glassy germanium-arsenic-selenium (29 at.% Ge, 29 at.% As and 42 at.% Se) was studied in r²SCAN with HSE06's shift (remark: a learned potential made the glass), where its refractive index at 1550 nm equals 3.184.
glassy germanium-silicon-tellurium-selenium (6 at.% Ge, 10 at.% Si, 49 at.% Te and 35 at.% Se) was studied in r²SCAN with HSE06's shift (remark: a learned potential made the glass), where its refractive index at 1550 nm equals 3.488.